Relaxed structures from a DFT study of a neutral C atom on Si's site in clean Si(001)-2×1, strained by +3.0% in its plane

They can include metastable forms, forms that only their symmetry keeps from distorting, and reference structures, such as a clean host or a free molecule. Many lattices were held, and may come from another functional. Learned potentials proposed many of the starting structures, and made any amorphous part.

A slab (1 C, 32 H and 223 Si atoms), relaxed in r2SCAN+rVV10 with the first 64 atoms held:
256
Lattice="15.836 0 0 0 15.836 0 0 0 30" pbc="T T F"
H 1.154 1.98 6
H 2.805 1.98 6
H 5.113 1.98 6
H 6.764 1.98 6
H 9.072 1.98 6
H 10.723 1.98 6
H 13.031 1.98 6
H 14.682 1.98 6
H 1.154 5.939 6
H 2.805 5.939 6
H 5.113 5.939 6
H 6.764 5.939 6
H 9.072 5.939 6
H 10.723 5.939 6
H 13.031 5.939 6
H 14.682 5.939 6
H 1.154 9.898 6
H 2.805 9.898 6
H 5.113 9.898 6
H 6.764 9.898 6
H 9.072 9.898 6
H 10.723 9.898 6
H 13.031 9.898 6
H 14.682 9.898 6
H 1.154 13.857 6
H 2.805 13.857 6
H 5.113 13.857 6
H 6.764 13.857 6
H 9.072 13.857 6
H 10.723 13.857 6
H 13.031 13.857 6
H 14.682 13.857 6
Si 0 1.98 6.942
Si 3.959 1.98 6.942
Si 7.918 1.98 6.942
Si 11.877 1.98 6.942
Si 0 5.939 6.942
Si 3.959 5.939 6.942
Si 7.918 5.939 6.942
Si 11.877 5.939 6.942
Si 0 9.898 6.942
Si 3.959 9.898 6.942
Si 7.918 9.898 6.942
Si 11.877 9.898 6.942
Si 0 13.857 6.942
Si 3.959 13.857 6.942
Si 7.918 13.857 6.942
Si 11.877 13.857 6.942
Si 0 0 8.273
Si 3.959 0 8.273
Si 7.918 0 8.273
Si 11.877 0 8.273
Si 0 3.959 8.273
Si 3.959 3.959 8.273
Si 7.918 3.959 8.273
Si 11.877 3.959 8.273
Si 0 7.918 8.273
Si 3.959 7.918 8.273
Si 7.918 7.918 8.273
Si 11.877 7.918 8.273
Si 0 11.877 8.273
Si 3.959 11.877 8.273
Si 7.918 11.877 8.273
Si 11.877 11.877 8.273
Si 1.979 -0.001 9.593
Si 9.897 -0.001 9.594
Si 1.98 3.959 9.593
Si 5.938 3.958 9.603
Si 9.898 3.958 9.594
Si 13.857 3.957 9.603
Si 1.979 7.917 9.593
Si 5.938 7.918 9.603
Si 9.897 7.917 9.594
Si 13.856 7.918 9.603
Si 1.98 11.877 9.594
Si 5.938 11.877 9.604
Si 9.898 11.877 9.594
Si 13.857 11.879 9.605
Si 5.938 15.834 9.603
Si 13.856 15.832 9.605
Si 1.979 1.979 10.915
Si 5.938 1.977 10.931
Si 9.898 1.978 10.916
Si 13.857 1.976 10.93
Si 1.979 5.938 10.916
Si 5.937 5.938 10.932
Si 9.898 5.938 10.916
Si 13.856 5.937 10.932
Si 1.979 9.897 10.915
Si 5.938 9.897 10.932
Si 9.898 9.897 10.916
Si 13.857 9.899 10.93
Si 1.98 13.856 10.917
Si 5.937 13.855 10.935
Si 9.897 13.856 10.918
Si 13.857 13.855 10.942
Si 0.009 1.976 12.248
Si 3.948 1.977 12.249
Si 7.927 1.976 12.249
Si 11.868 1.977 12.248
Si 3.948 5.937 12.249
Si 7.927 5.936 12.249
Si 11.868 5.937 12.25
Si 0.009 9.896 12.249
Si 3.948 9.896 12.249
Si 7.928 9.896 12.249
Si 11.869 9.897 12.248
Si 0.009 5.935 12.25
Si 0.016 13.854 12.259
Si 3.947 13.855 12.253
Si 7.927 13.855 12.253
Si 11.862 13.856 12.259
Si 0.021 0.002 13.582
Si 3.946 0 13.578
Si 7.932 -0.001 13.578
Si 11.863 0.003 13.583
Si 0.007 3.953 13.574
Si 3.94 3.956 13.573
Si 7.927 3.955 13.574
Si 11.863 3.955 13.573
Si 0.015 7.917 13.573
Si 3.948 7.917 13.575
Si 7.934 7.916 13.573
Si 11.871 7.919 13.574
Si 0.014 11.87 13.583
Si 3.94 11.873 13.577
Si 7.927 11.873 13.578
Si 11.857 11.87 13.581
Si 1.987 0.005 14.944
Si 5.939 0.001 14.875
Si 9.894 0.006 14.94
Si 1.972 3.954 14.928
Si 5.932 3.956 14.868
Si 9.896 3.954 14.925
Si 13.852 3.955 14.873
Si 1.981 7.916 14.928
Si 5.942 7.916 14.87
Si 9.904 7.916 14.925
Si 13.864 7.918 14.873
Si 1.981 11.865 14.944
Si 5.932 11.872 14.871
Si 9.889 11.866 14.94
Si 13.852 11.876 14.872
Si 13.862 15.833 14.873
Si 5.932 1.981 16.19
Si 13.856 1.974 16.186
Si 5.936 5.935 16.178
Si 13.858 5.936 16.185
Si 5.938 9.894 16.186
Si 13.862 9.899 16.185
Si 5.935 13.853 16.178
Si 13.857 13.854 16.186
Si 1.988 1.99 16.288
Si 9.883 1.99 16.284
Si 1.971 5.934 16.258
Si 9.906 5.935 16.253
Si 1.994 9.879 16.289
Si 9.887 9.88 16.283
Si 1.973 13.852 16.272
Si 9.902 13.854 16.267
Si 3.992 5.932 17.534
Si 7.884 5.936 17.526
Si 11.922 5.934 17.548
Si 11.925 9.897 17.548
Si 3.999 13.85 17.543
Si 7.875 13.854 17.536
Si 4.018 1.996 17.583
Si 7.849 2.001 17.574
Si 11.918 1.969 17.55
Si 15.789 1.976 17.557
Si 15.792 5.936 17.553
Si 4.028 9.87 17.581
Si 7.853 9.877 17.574
Si 15.795 9.9 17.558
Si 11.927 13.858 17.556
Si 15.785 13.852 17.562
Si 11.955 3.947 18.863
Si 4.058 4 18.909
Si 7.855 4.003 18.898
Si 15.798 3.955 18.878
Si 4.027 7.866 18.903
Si 7.811 7.872 18.892
Si 11.917 7.919 18.867
Si 15.764 7.92 18.874
Si 4.033 11.872 18.87
Si 7.886 11.879 18.865
Si 11.965 11.875 18.875
Si 15.8 11.875 18.896
Si 3.989 15.827 18.87
Si 7.836 15.831 18.856
Si 11.912 15.834 18.892
Si 15.746 15.833 18.885
Si 9.92 3.944 20.044
Si 9.862 7.936 20.037
Si 2.009 3.94 20.07
Si 1.966 7.929 20.054
Si 2.011 11.892 20.089
Si 9.934 11.887 20.061
Si 1.944 15.818 20.068
Si 9.856 15.822 20.068
Si 5.914 0.02 20.289
Si 13.874 3.946 20.317
Si 13.832 7.917 20.321
Si 5.967 11.849 20.293
Si 13.879 11.872 20.349
Si 13.826 0.004 20.358
Si 5.967 4.207 20.422
Si 5.92 7.657 20.421
Si 1.988 1.959 21.342
Si 9.856 1.975 21.345
Si 2.085 5.95 21.313
Si 9.805 5.939 21.282
Si 9.885 9.905 21.334
Si 2.026 9.893 21.353
Si 1.981 13.862 21.381
Si 9.892 13.853 21.364
C 5.952 5.93 21.534
Si 5.943 2.036 21.641
Si 5.947 9.825 21.638
Si 13.859 2 21.739
Si 13.832 5.927 21.671
Si 13.834 9.877 21.725
Si 5.941 13.855 21.679
Si 13.854 13.852 21.731
Si 4.188 5.862 22.56
Si 7.727 6.002 22.554
Si 3.868 2.028 22.822
Si 0.167 5.936 22.805
Si 11.661 5.863 22.815
Si 8.015 9.812 22.832
Si 3.891 10.026 22.844
Si 7.997 1.823 22.856
Si 0.175 1.871 22.912
Si 11.692 2.076 22.877
Si 0.158 9.858 22.86
Si 11.692 9.992 22.913
Si 11.731 13.75 22.911
Si 3.848 13.775 22.883
Si 8.037 13.934 22.878
Si 0.136 13.964 22.918
Si 8.701 3.98 23.407
Si 1.174 3.935 23.472
Si 3.333 7.866 23.49
Si 10.721 7.906 23.501
Si 1.07 11.913 23.568
Si 8.909 11.862 23.595
Si 2.962 15.83 23.585
Si 10.822 15.818 23.588
Si 1.037 7.863 23.802
Si 3.441 4.037 23.994
Si 8.453 7.812 24.016
Si 10.907 4.001 24.064
Si 3.292 11.884 24.235
Si 8.599 15.811 24.25
Si 0.738 0 24.3
Si 11.131 11.872 24.286

A slab (1 C, 32 H and 223 Si atoms), relaxed in r2SCAN+rVV10 with the first 64 atoms held:
256
Lattice="15.836 0 0 0 15.836 0 0 0 30" pbc="T T F"
H 1.154 1.98 6
H 2.805 1.98 6
H 5.113 1.98 6
H 6.764 1.98 6
H 9.072 1.98 6
H 10.723 1.98 6
H 13.031 1.98 6
H 14.682 1.98 6
H 1.154 5.939 6
H 2.805 5.939 6
H 5.113 5.939 6
H 6.764 5.939 6
H 9.072 5.939 6
H 10.723 5.939 6
H 13.031 5.939 6
H 14.682 5.939 6
H 1.154 9.898 6
H 2.805 9.898 6
H 5.113 9.898 6
H 6.764 9.898 6
H 9.072 9.898 6
H 10.723 9.898 6
H 13.031 9.898 6
H 14.682 9.898 6
H 1.154 13.857 6
H 2.805 13.857 6
H 5.113 13.857 6
H 6.764 13.857 6
H 9.072 13.857 6
H 10.723 13.857 6
H 13.031 13.857 6
H 14.682 13.857 6
Si 0 1.98 6.942
Si 3.959 1.98 6.942
Si 7.918 1.98 6.942
Si 11.877 1.98 6.942
Si 0 5.939 6.942
Si 3.959 5.939 6.942
Si 7.918 5.939 6.942
Si 11.877 5.939 6.942
Si 0 9.898 6.942
Si 3.959 9.898 6.942
Si 7.918 9.898 6.942
Si 11.877 9.898 6.942
Si 0 13.857 6.942
Si 3.959 13.857 6.942
Si 7.918 13.857 6.942
Si 11.877 13.857 6.942
Si 0 0 8.273
Si 3.959 0 8.273
Si 7.918 0 8.273
Si 11.877 0 8.273
Si 0 3.959 8.273
Si 3.959 3.959 8.273
Si 7.918 3.959 8.273
Si 11.877 3.959 8.273
Si 0 7.918 8.273
Si 3.959 7.918 8.273
Si 7.918 7.918 8.273
Si 11.877 7.918 8.273
Si 0 11.877 8.273
Si 3.959 11.877 8.273
Si 7.918 11.877 8.273
Si 11.877 11.877 8.273
Si 5.939 -0.002 9.602
Si 9.898 -0.001 9.594
Si 1.979 3.957 9.597
Si 5.939 3.958 9.603
Si 9.897 3.958 9.594
Si 13.856 3.957 9.603
Si 1.98 7.919 9.597
Si 5.939 7.918 9.603
Si 9.898 7.918 9.594
Si 13.856 7.918 9.602
Si 1.979 11.88 9.598
Si 5.939 11.878 9.602
Si 9.897 11.878 9.594
Si 13.856 11.877 9.602
Si 1.979 15.832 9.598
Si 13.856 15.834 9.602
Si 1.979 1.975 10.921
Si 5.941 1.977 10.93
Si 9.897 1.978 10.916
Si 13.854 1.976 10.931
Si 1.979 5.938 10.92
Si 5.94 5.938 10.929
Si 9.897 5.938 10.915
Si 13.855 5.938 10.929
Si 1.98 9.901 10.921
Si 5.941 9.899 10.93
Si 9.897 9.898 10.916
Si 13.854 9.899 10.93
Si 1.979 13.856 10.931
Si 5.942 13.856 10.932
Si 9.897 13.856 10.919
Si 13.853 13.856 10.932
Si 11.866 1.976 12.25
Si 7.928 5.938 12.248
Si 11.867 5.937 12.248
Si 7.929 9.899 12.25
Si 11.866 9.899 12.25
Si 0.004 1.973 12.251
Si 3.955 1.975 12.25
Si 7.929 1.976 12.25
Si 0.004 5.937 12.25
Si 3.955 5.938 12.25
Si 0.004 9.9 12.251
Si 3.955 9.902 12.251
Si 3.961 13.857 12.26
Si 7.928 13.857 12.254
Si 11.867 13.855 12.254
Si 15.834 13.854 12.26
Si 3.959 0.002 13.588
Si 7.931 -0.001 13.582
Si 11.857 -0.001 13.58
Si 0.009 3.953 13.573
Si 3.955 3.955 13.573
Si 7.936 3.957 13.572
Si 11.867 3.957 13.573
Si 0.004 7.92 13.573
Si 3.95 7.921 13.573
Si 7.929 7.918 13.573
Si 11.86 7.918 13.572
Si 0 11.873 13.588
Si 3.963 11.877 13.588
Si 7.937 11.877 13.58
Si 11.864 11.876 13.582
Si 15.832 15.834 13.588
Si 5.952 0.009 14.9
Si 13.834 0 14.896
Si 1.983 3.954 14.915
Si 5.948 3.956 14.873
Si 9.902 3.957 14.926
Si 13.855 3.953 14.876
Si 1.977 7.92 14.915
Si 5.94 7.922 14.875
Si 9.893 7.917 14.926
Si 13.847 7.919 14.873
Si 1.982 11.879 14.921
Si 5.961 11.875 14.896
Si 9.901 11.877 14.938
Si 13.843 11.866 14.9
Si 1.977 15.831 14.921
Si 9.894 15.832 14.938
Si 1.982 1.973 16.25
Si 5.964 1.997 16.217
Si 13.835 1.986 16.212
Si 1.979 5.937 16.243
Si 5.938 5.937 16.176
Si 13.856 5.938 16.177
Si 1.978 9.9 16.25
Si 5.961 9.888 16.212
Si 13.831 9.877 16.218
Si 5.96 13.86 16.212
Si 13.835 13.851 16.212
Si 9.9 1.98 16.269
Si 9.898 5.937 16.261
Si 9.896 9.894 16.269
Si 1.98 13.855 16.262
Si 9.898 13.855 16.281
Si 3.999 1.982 17.54
Si 15.799 1.973 17.537
Si 3.995 5.936 17.529
Si 7.872 5.938 17.541
Si 11.923 5.936 17.542
Si 15.799 5.937 17.528
Si 3.996 9.901 17.537
Si 15.796 9.892 17.54
Si 4.003 13.857 17.548
Si 15.792 13.854 17.548
Si 7.914 2.007 17.593
Si 11.89 1.991 17.587
Si 7.905 9.882 17.587
Si 11.882 9.867 17.594
Si 11.899 13.845 17.592
Si 7.897 13.864 17.592
Si 15.775 3.955 18.842
Si 4.02 7.918 18.843
Si 4.04 0.004 18.863
Si 7.916 0.024 18.913
Si 11.931 0.005 18.907
Si 3.986 3.962 18.856
Si 7.892 4.003 18.92
Si 11.885 3.991 18.903
Si 7.91 7.883 18.904
Si 11.902 7.871 18.923
Si 15.808 7.912 18.856
Si 11.881 11.85 18.913
Si 3.989 11.876 18.869
Si 7.865 11.869 18.907
Si 15.756 11.87 18.863
Si 15.807 15.834 18.869
Si 2.015 -0.001 20.065
Si 1.949 3.964 20.064
Si 2.009 7.91 20.064
Si 1.945 11.876 20.065
Si 9.934 0.083 20.165
Si 9.898 4.253 20.203
Si 9.896 7.618 20.208
Si 9.862 11.793 20.165
Si 5.964 0.016 20.314
Si 13.889 0.001 20.316
Si 5.907 3.962 20.283
Si 13.851 3.961 20.267
Si 5.945 7.91 20.267
Si 13.888 7.91 20.284
Si 5.907 11.872 20.316
Si 13.833 11.857 20.314
C 9.898 5.934 21.188
Si 1.985 1.982 21.344
Si 1.975 9.893 21.343
Si 9.887 2.153 21.411
Si 1.98 5.937 21.366
Si 9.91 9.723 21.412
Si 1.981 13.855 21.353
Si 9.899 13.855 21.386
Si 6.026 5.942 21.613
Si 13.772 5.928 21.613
Si 5.92 1.998 21.681
Si 13.897 2 21.664
Si 5.899 9.873 21.663
Si 13.88 9.875 21.68
Si 13.891 13.846 21.677
Si 5.908 13.863 21.677
Si 8.361 5.865 22.474
Si 11.436 6.001 22.472
Si 8.009 13.842 22.85
Si 11.789 13.867 22.846
Si 3.821 1.891 22.874
Si 11.824 1.971 22.894
Si 0.15 2.083 22.874
Si 8.006 2.149 22.883
Si 0.068 5.837 22.865
Si 3.893 6.033 22.864
Si 11.794 9.729 22.88
Si 3.81 9.791 22.873
Si 7.973 9.901 22.894
Si 0.141 9.983 22.874
Si 0.144 13.751 22.887
Si 3.818 13.959 22.887
Si 10.767 3.952 23.441
Si 9.028 7.918 23.435
Si 1.014 -0.001 23.588
Si 8.797 0.077 23.59
Si 2.963 3.98 23.573
Si 0.994 7.892 23.572
Si 11.019 11.797 23.617
Si 2.946 11.876 23.586
Si 11.055 0.004 23.9
Si 8.753 11.867 23.893
Si 8.57 4.129 24.111
Si 11.223 7.744 24.098
Si 3.235 0.01 24.238
Si 0.735 3.973 24.215
Si 3.222 7.899 24.208
Si 0.725 11.863 24.238

A slab (1 C, 32 H and 223 Si atoms), relaxed in r2SCAN+rVV10 with the first 64 atoms held:
256
Lattice="15.836 0 0 0 15.836 0 0 0 30" pbc="T T F"
H 1.154 1.98 6
H 2.805 1.98 6
H 5.113 1.98 6
H 6.764 1.98 6
H 9.072 1.98 6
H 10.723 1.98 6
H 13.031 1.98 6
H 14.682 1.98 6
H 1.154 5.939 6
H 2.805 5.939 6
H 5.113 5.939 6
H 6.764 5.939 6
H 9.072 5.939 6
H 10.723 5.939 6
H 13.031 5.939 6
H 14.682 5.939 6
H 1.154 9.898 6
H 2.805 9.898 6
H 5.113 9.898 6
H 6.764 9.898 6
H 9.072 9.898 6
H 10.723 9.898 6
H 13.031 9.898 6
H 14.682 9.898 6
H 1.154 13.857 6
H 2.805 13.857 6
H 5.113 13.857 6
H 6.764 13.857 6
H 9.072 13.857 6
H 10.723 13.857 6
H 13.031 13.857 6
H 14.682 13.857 6
Si 0 1.98 6.942
Si 3.959 1.98 6.942
Si 7.918 1.98 6.942
Si 11.877 1.98 6.942
Si 0 5.939 6.942
Si 3.959 5.939 6.942
Si 7.918 5.939 6.942
Si 11.877 5.939 6.942
Si 0 9.898 6.942
Si 3.959 9.898 6.942
Si 7.918 9.898 6.942
Si 11.877 9.898 6.942
Si 0 13.857 6.942
Si 3.959 13.857 6.942
Si 7.918 13.857 6.942
Si 11.877 13.857 6.942
Si 0 0 8.273
Si 3.959 0 8.273
Si 7.918 0 8.273
Si 11.877 0 8.273
Si 0 3.959 8.273
Si 3.959 3.959 8.273
Si 7.918 3.959 8.273
Si 11.877 3.959 8.273
Si 0 7.918 8.273
Si 3.959 7.918 8.273
Si 7.918 7.918 8.273
Si 11.877 7.918 8.273
Si 0 11.877 8.273
Si 3.959 11.877 8.273
Si 7.918 11.877 8.273
Si 11.877 11.877 8.273
Si 9.897 -0.001 9.594
Si 13.856 -0.001 9.602
Si 1.98 3.957 9.597
Si 5.939 3.957 9.602
Si 9.898 3.958 9.594
Si 13.856 3.957 9.602
Si 1.979 7.919 9.597
Si 5.939 7.918 9.602
Si 9.897 7.918 9.593
Si 13.856 7.918 9.602
Si 1.979 11.88 9.598
Si 5.939 11.877 9.602
Si 9.898 11.878 9.594
Si 13.856 11.878 9.602
Si 1.979 15.832 9.598
Si 5.939 15.834 9.601
Si 1.979 1.975 10.92
Si 5.94 1.976 10.93
Si 9.897 1.978 10.916
Si 13.854 1.977 10.931
Si 1.979 5.938 10.919
Si 5.939 5.937 10.929
Si 9.897 5.938 10.915
Si 13.855 5.937 10.929
Si 1.979 9.901 10.92
Si 5.941 9.898 10.93
Si 9.898 9.898 10.915
Si 13.854 9.899 10.93
Si 1.979 13.856 10.931
Si 5.941 13.856 10.931
Si 9.897 13.856 10.918
Si 13.853 13.856 10.932
Si 7.928 1.976 12.249
Si 11.866 1.977 12.25
Si 7.927 5.936 12.248
Si 11.867 5.937 12.248
Si 3.954 9.9 12.25
Si 7.929 9.898 12.249
Si 11.867 9.899 12.249
Si 0.005 1.974 12.25
Si 3.954 1.973 12.251
Si 0.004 5.937 12.25
Si 3.953 5.937 12.25
Si 0.004 9.901 12.251
Si 3.96 13.855 12.259
Si 7.927 13.855 12.252
Si 11.867 13.857 12.253
Si 15.834 13.857 12.26
Si 0 0.001 13.588
Si 3.962 -0.001 13.588
Si 11.864 0 13.581
Si 0.003 3.953 13.574
Si 3.946 3.953 13.572
Si 7.927 3.955 13.573
Si 11.859 3.957 13.573
Si 0.01 7.92 13.572
Si 3.954 7.92 13.572
Si 7.935 7.917 13.571
Si 11.867 7.918 13.571
Si 3.957 11.874 13.585
Si 7.93 11.875 13.579
Si 11.858 11.877 13.578
Si 15.832 11.876 13.587
Si 7.937 15.834 13.579
Si 5.96 0 14.896
Si 13.843 0.009 14.899
Si 1.974 3.954 14.918
Si 5.936 3.952 14.873
Si 9.892 3.956 14.926
Si 13.846 3.956 14.874
Si 1.982 7.919 14.915
Si 5.947 7.918 14.871
Si 9.902 7.916 14.924
Si 13.856 7.92 14.873
Si 1.977 11.879 14.92
Si 5.95 11.865 14.895
Si 9.893 11.877 14.934
Si 13.835 11.874 14.894
Si 1.981 15.831 14.922
Si 9.901 15.832 14.937
Si 5.957 1.987 16.21
Si 13.829 1.997 16.218
Si 1.977 5.938 16.246
Si 5.934 5.936 16.174
Si 13.856 5.937 16.177
Si 1.981 9.9 16.249
Si 5.962 9.878 16.212
Si 13.837 9.887 16.207
Si 5.959 13.849 16.209
Si 13.838 13.859 16.208
Si 1.975 1.972 16.253
Si 9.894 1.979 16.269
Si 9.896 5.936 16.26
Si 9.9 9.893 16.265
Si 1.979 13.854 16.262
Si 9.898 13.853 16.278
Si 3.995 1.971 17.539
Si 15.793 1.98 17.544
Si 3.994 5.938 17.531
Si 7.867 5.935 17.535
Si 11.922 5.938 17.542
Si 15.797 5.941 17.532
Si 3.999 9.891 17.538
Si 15.799 9.903 17.536
Si 4.004 13.851 17.547
Si 15.792 13.857 17.549
Si 7.902 1.993 17.585
Si 11.88 2.006 17.596
Si 7.912 9.867 17.587
Si 11.892 9.88 17.581
Si 7.896 13.843 17.587
Si 11.902 13.862 17.586
Si 4.02 3.954 18.844
Si 15.768 7.925 18.847
Si 7.857 0.003 18.898
Si 11.882 0.019 18.91
Si 15.752 0.001 18.868
Si 7.91 3.993 18.903
Si 11.901 4.003 18.924
Si 15.808 3.963 18.856
Si 3.984 7.914 18.859
Si 7.882 7.871 18.911
Si 11.882 7.885 18.902
Si 7.917 11.847 18.91
Si 4.04 11.868 18.861
Si 11.946 11.867 18.898
Si 15.808 11.876 18.87
Si 3.989 15.83 18.871
Si 9.854 0.063 20.145
Si 2.009 3.965 20.063
Si 1.945 7.914 20.064
Si 9.949 11.782 20.146
Si 2.017 11.875 20.064
Si 1.944 15.833 20.066
Si 9.895 4.262 20.207
Si 9.884 7.629 20.187
Si 13.829 0.005 20.323
Si 5.946 3.964 20.269
Si 13.888 3.966 20.284
Si 5.905 7.914 20.286
Si 13.843 7.924 20.276
Si 5.964 11.853 20.31
Si 13.894 11.873 20.32
Si 5.909 15.829 20.317
C 9.891 5.952 21.188
Si 1.977 1.982 21.342
Si 1.982 9.895 21.347
Si 9.908 2.142 21.406
Si 1.978 5.939 21.364
Si 9.893 9.715 21.405
Si 9.918 13.849 21.381
Si 1.98 13.853 21.354
Si 6.023 5.933 21.615
Si 13.77 5.949 21.61
Si 5.899 1.996 21.661
Si 13.881 1.998 21.677
Si 5.925 9.88 21.687
Si 13.871 9.884 21.682
Si 5.914 13.834 21.677
Si 13.872 13.854 21.692
Si 11.433 5.903 22.465
Si 8.356 6.028 22.48
Si 8.023 13.828 22.846
Si 0.142 1.89 22.872
Si 7.974 1.961 22.888
Si 3.811 2.085 22.872
Si 11.794 2.127 22.873
Si 3.89 5.843 22.862
Si 0.066 6.035 22.863
Si 8.014 9.73 22.894
Si 0.14 9.794 22.874
Si 3.821 9.985 22.875
Si 11.795 9.989 22.928
Si 3.821 13.746 22.887
Si 11.772 13.766 22.883
Si 0.139 13.951 22.884
Si 9.007 3.961 23.444
Si 10.794 7.974 23.457
Si 11.066 0.036 23.639
Si 0.996 3.981 23.571
Si 2.964 7.897 23.575
Si 8.951 11.773 23.554
Si 1.015 11.872 23.591
Si 2.952 15.833 23.584
Si 8.79 15.819 23.836
Si 11.207 4.128 24.053
Si 8.586 7.757 24.127
Si 0.732 0.005 24.226
Si 3.224 3.977 24.209
Si 0.735 7.902 24.207
Si 3.237 11.863 24.242
Si 11.165 11.875 24.221
